Crystal  System  Functional  Remark  Result
clean α-Al₂O₃(0001)  surface Al atom (bonded to 3 O, and to P of the adsorbate; 0.3 Å above the adsorbate-free surface's top heavy atom) beside intact adsorbed PH3, coverage 0.73 × 10¹⁴ cm⁻²  PBEsol ΔSCF on r2SCAN+rVV10 geometries  its lab check passed, but had no case like this  Al 2p3/2 CLS relative to the substrate component -0.11 eV
bare RuAl (110) substrate  Al atom (in CH3AlCl; bonded to C and Cl, and to 2 Ru of the surface) of reacted AlMeCl2 (split into CH3AlCl (on Ru) and Cl (on Al and Ru)), coverage 1.00 × 10¹⁴ cm⁻²  RPBE ΔSCF on r2SCAN+rVV10 geometries  not checked against measurements; other products may be lower  core-level Al 2p3/2 binding-energy shift (relative to Al bonded to C and 2 Cl in gaseous AlMeCl2, after adding the adsorbate-free surface's work function) -3.90 eV
bare AlN (101̄0) substrate  surface Al atom (bonded to 3 N and H; 0.1 Å below the adsorbate-free surface's top heavy atom) beside reacted SiHMe3 (split into C2H7Si (on Al and N) and CH3 (on Al)), coverage 1.08 × 10¹⁴ cm⁻²  r2SCAN ΔSCF on r2SCAN+rVV10 geometries  its lab check passed, but had no case like this; other products may be lower  Al 2p3/2 CLS relative to the substrate component 0.39 eV; Al 2p3/2 initial-state shift vs. the substrate line 0.29 eV; Al 2p3/2 core-level shift from the substrate line (final-state part only) 0.10 eV
bare NiAl(110)  surface Al atom (bonded to 6 Ni and 2 Al, and to O of the adsorbate; 0.2 Å above the adsorbate-free surface's top heavy atom) beside intact adsorbed MeOH, coverage 1.08 per nm²  PBEsol ΔSCF on r2SCAN+rVV10 geometries  its lab check passed, but had no case like this  Al 2p3/2 CLS relative to the substrate component 0.40 eV